First-principles data

r²SCAN on r²SCAN+rVV10 geometries predicts that a surface Ga atom (bonded to 3 N, and to Cl of the adsorbate; 0.1 Å below the adsorbate-free surface's top heavy atom; one of 2 alike) beside intact adsorbed HfCl4 on bare (10-10) face of GaN (coverage 1.01 per nm²) has a Bader effective charge of gallium in the ground state of 1.59 e and a Bader atomic charge q(Ga) in the core-hole final state, hole charge counted of 1.88 e.

r2SCAN gives Ga on As's site next to interstitial Li in zinc-blende GaAs [F-43m] (charge -1, atom: Ga with 4 Ga at 2.34 to 2.41 Å and 1 Li at 2.43 Å, part of the defect) a ground-state partial charge on gallium from Bader analysis of -0.19 e and a Ga Bader charge variation ΔQ with respect to the perfect lattice of -0.86 e.